DFT results

* reaction Ir(cod)* → Ir* + cod* on Al/Ir-terminated IrAl(110), cod: 1,5-cyclooctadiene: harmonic transition-state theory on r2SCAN+rVV10//rev-vdW-DF2 (remark: the same calculation in rev-vdW-DF2 missed its lab check on barriers; a much lower path may exist; DFT didn't follow the whole path) log10 of the forward rate constant in s⁻¹ (200 °C) -14.2, log10 of the forward rate constant in s⁻¹ (300 °C) -9.5, log10 of the forward rate constant in s⁻¹ (400 °C) -6.2, log10 of the backward rate constant in s⁻¹ (300 °C, per site at unit coverages) 2.3
* CH3CH(CH3)NCCHNC(C)CH3* → CH3CH(CH3)NCCHN* + CH3CC* on Al/Co-terminated CoAl(110): harmonic transition-state theory on optB88-vdW//rev-vdW-DF2 (remark: the same calculation in rev-vdW-DF2 missed its lab check on barriers; the program warned about an electronic state) log10 of the forward rate constant in s⁻¹ (200 °C) 4.9, log10 of the forward rate constant in s⁻¹ (300 °C) 6.4, log10 of the forward rate constant in s⁻¹ (400 °C) 7.5, log10 of the backward rate constant in s⁻¹ (300 °C, per site at unit coverages) 5.2
* C6* (chain) → CCCC* + C2* on Si-terminated CoSi2(111), chain-C6: a chain of bare carbon atoms: harmonic transition-state theory on RPBE//rev-vdW-DF2 (remark: the surface itself rearranges) log10 of the forward rate constant in s⁻¹ (200 °C) 3.3, log10 of the forward rate constant in s⁻¹ (300 °C) 5.1, log10 of the forward rate constant in s⁻¹ (400 °C) 6.4, log10 of the backward rate constant in s⁻¹ (300 °C, per site at unit coverages) 7.0
* SiH4* → SiH3* + H* on Mo(110) already carrying 10.7 × 10¹⁴ O adatoms/cm², simulation cell of 1.12 nm² in the surface plane: harmonic transition-state theory on rev-vdW-DF2 (remark: this method missed its lab check on clean surfaces' barriers; an adsorbed state may be short-lived; it may split as it lands; the layer has a lower arrangement that the search missed) log10 of the forward rate constant in s⁻¹ (200 °C) 7.5, log10 of the forward rate constant in s⁻¹ (300 °C) 8.3, log10 of the forward rate constant in s⁻¹ (400 °C) 8.9